{"formula": "C4H5N5O4", "sg": "Pc", "xc": "HSE06 hybrid DFT", "calculated band-gap energy [eV]": 2.45}
{"formula": "C14H12BrF3O2", "sg": "P21", "xc": "HSE06 hybrid DFT", "calculated band-gap energy [eV]": 5.02}
{"formula": "Li4O5Se", "sg": "C2/c", "xc": "r2SCAN meta-GGA", "calculated band-gap energy [eV]": 3.47}
{"formula": "Br6Fe2H", "sg": "P-1", "xc": "HSE06 hybrid DFT", "calculated band-gap energy [eV]": 2.09}